First-principles data

formula & symmetry & system & method & remark & weakest principal silicon-29 hyperfine coupling [MHz] & middle principal silicon-29 HFC value by magnitude [MHz] & silicon-29 hyperfine interaction along the principal axis of strongest coupling [MHz] \\
\hline
4H-SiC & P63mc & B on C's site next to Si on C's site, 4H polytype, charge 0, spin 1/2, on the quasi-cubic site of C and the quasi-cubic site of C, about C1 symmetry, nucleus: Si with 4 C at 1.88 to 1.89 Å, 4.78 Å from the atom with the most spin & DFT-HSE06 & the isotropic part lacks core polarization & -7.61 & -7.99 & -13.4 \\
elemental silicon (Si) & - & complex formed by antimony at a substitutional site and tellurium at a substitutional site, charge 0, spin 1/2, about C3v symmetry, nucleus: Si with 4 Si at 2.35 to 2.36 Å, 5.72 Å from the atom with the most spin, mean of 6 alike & DFT-HSE06 & the cell is far too small for this state; the isotropic part lacks core polarization & -21.2 & -21.2 & -22.2 \\